Sr$_2$ZnTeO$_6$ (C2/m), indium at the zinc position, substitution level 1/4 / HSE06 hybrid DFT (remark: doubtful: it includes the strain energy of another functional's geometry) / substitution energy 1.15 eV
orthorhombic ruthenium diboride, tin at the ruthenium position, substitution level 1/8 / DFT (PBEsol) / density of states within about 0.4 eV of the Fermi level 0.322 states/eV per atom